DFT results

compound & space group & system & method & remark & result \\
\hline
Zr3Ti3Sn2P & P-62m, no. 189 & - & r2SCAN & - & DOS near EF (about ±0.2 eV) 0.356 states/eV per atom \\
In2GaTe2Se & P-3m1, no. 164 & +3% biaxial strain parallel to (11-20) & HSEsol & doubtful & DOS near EF (about ±0.2 eV) 0.405 states/eV per atom \\
SrYPb4 & I-4m2, no. 119 & - & WC & - & DOS near EF (about ±0.2 eV) 0.614 states/eV per atom \\
Cd4Bi & P-3m1, no. 164 & lattice fixed to that of In4Bi & HSE06 & - & DOS near EF (about ±0.2 eV) 0.417 states/eV per atom \\
dititanium monoxide (Ti2O) & Pnnm, no. 58 & - & SCAN+rVV10 & - & DOS near EF (about ±0.2 eV) 0.339 states/eV per atom \\
CrB-type nickel monoboride & - & - & r2SCAN & - & DOS near EF (about ±0.2 eV) 0.266 states/eV per atom; mean Fermi velocity ⟨vF⟩ 5.114 10⁵ m/s; G_Hill 121.0 GPa; VRH Young's modulus 316.8 GPa; Hill-averaged Poisson ratio 0.309; longitudinal sound speed in the polycrystalline material 7.740 km/s \\
BaNiAs2 & Cmcm, no. 63 & - & HSE06 & - & DOS near EF (about ±0.2 eV) 0.288 states/eV per atom \\
Pt2IrSi3 & P4/mmm & - & BLYP & - & DOS near EF (about ±0.2 eV) 0.426 states/eV per atom \\
VWNbC3 & Imm2, no. 44 & - & HSE06 & - & DOS near EF (about ±0.2 eV) 0.404 states/eV per atom \\
In2Pd3Zn & P4/mmm & on the lattice of Mg2Pd3Zn & PBEsol & - & DOS near EF (about ±0.2 eV) 0.397 states/eV per atom; direction-averaged Drude plasma frequency 6.853 eV; ħω_p,ab 6.787 eV; c-axis Drude plasma frequency 6.984 eV; ρ × λ (directional average) 9.622 10⁻¹⁶ Ω m²; product of resistivity and electron mean free path in the ab plane 8.951 10⁻¹⁶ Ω m² \\
YIrInGa4 & P4/mmm, no. 123 & - & LDA & - & DOS near EF (about ±0.2 eV) 0.286 states/eV per atom \\
CoCu5 & Cmmm, no. 65 & - & PBEsol+SOC & - & DOS near EF (about ±0.2 eV) 0.848 states/eV per atom; maximum local spin moment 1.302 Bohr magnetons; magnitude of the largest atomic orbital magnetic moment 0.157 Bohr magnetons \\
Ru2GeAl & P4/mmm, no. 123 & - & HSE06 & - & DOS near EF (about ±0.2 eV) 0.194 states/eV per atom; mean Fermi velocity ⟨vF⟩ 10.10 10⁵ m/s; G_Hill 116.8 GPa; VRH Young's modulus 301.8 GPa; elastic stiffness constant C11 459.1 GPa; elastic stiffness constant C12 140.4 GPa \\
W2CSi & Pmm2, no. 25 & - & PBEsol & - & DOS near EF (about ±0.2 eV) 0.495 states/eV per atom; mean Fermi velocity ⟨vF⟩ 3.428 10⁵ m/s; G_Hill 96.36 GPa; VRH Young's modulus 257.4 GPa; direction-averaged Drude plasma frequency 3.830 eV; ρ × λ (directional average) 14.11 10⁻¹⁶ Ω m² \\
Ta2VN3 & Amm2 & - & PBEsol & - & DOS near EF (about ±0.2 eV) 0.113 states/eV per atom; G_Hill 252.4 GPa; VRH Young's modulus 611.0 GPa; Hill-averaged Poisson ratio 0.210; longitudinal sound speed in the polycrystalline material 7.369 km/s; transverse acoustic velocity vT in polycrystalline form 4.464 km/s \\
Ta2S5 & Cmmm, no. 65 & - & optB86b-vdW & - & DOS near EF (about ±0.2 eV) 0.534 states/eV per atom \\
MoIrSi & Imma, no. 74 & - & PBEsol & - & DOS near EF (about ±0.2 eV) 0.542 states/eV per atom; direction-averaged Drude plasma frequency 4.330 eV; ρ × λ (directional average) 11.71 10⁻¹⁶ Ω m² \\
LuZr3 & P-6m2, no. 187 & - & PBEsol & - & DOS near EF (about ±0.2 eV) 1.065 states/eV per atom; mean Fermi velocity ⟨vF⟩ 2.487 10⁵ m/s; G_Hill 42.20 GPa; VRH Young's modulus 108.3 GPa; elastic stiffness constant C11 142.6 GPa; elastic stiffness constant C12 46.89 GPa \\
RuAgGaAl & F-43m, no. 216 & - & optB88-vdW & - & DOS near EF (about ±0.2 eV) 0.515 states/eV per atom; mean Fermi velocity ⟨vF⟩ 6.066 10⁵ m/s \\
ZnZr3 & P63/mmc, no. 194 & lattice fixed to that of MgZr3 & PBEsol & doubtful: the average over energy may be far from the value at the Fermi level itself, and can even change the other way & DOS near EF (about ±0.2 eV) 1.304 states/eV per atom \\
scandium monoselenide (ScSe) & P-6m2, no. 187 & - & r2SCAN & - & DOS near EF (about ±0.2 eV) 1.379 states/eV per atom; mean Fermi velocity ⟨vF⟩ 2.293 10⁵ m/s; direction-averaged Drude plasma frequency 3.687 eV; ħω_p,ab 3.828 eV; c-axis Drude plasma frequency 3.389 eV; ρ × λ (directional average) 10.58 10⁻¹⁶ Ω m² \\
YTiPdCu & F-43m, no. 216 & - & PBEsol & - & DOS near EF (about ±0.2 eV) 1.269 states/eV per atom; mean Fermi velocity ⟨vF⟩ 2.587 10⁵ m/s; spin polarisation near the Fermi level 28.47 %; maximum local spin moment 0.541 Bohr magnetons; direction-averaged Drude plasma frequency 4.285 eV; ρ × λ (directional average) 8.999 10⁻¹⁶ Ω m² \\
Nb2Pt & I4/mcm, no. 140 & +0.8% biaxial strain parallel to (001) & HSE06 & - & DOS near EF (about ±0.2 eV) 0.658 states/eV per atom; strain energy 3.295 meV atom⁻¹; average in-plane normal stress (+ tensile, − compressive) 3.738 GPa \\
Cu2ZnPbS4 & I-42m, no. 121 & - & TASK & - & DOS near EF (about ±0.2 eV) 0.266 states/eV per atom \\